Within perturbation theory (r2SCAN), Pb₄MgSe₅ (#12) (temperature: 600, bands: hse06, carriers: holes, doping: 19) is found to have a high-frequency dielectric constant used as input to AMSET of 13.5.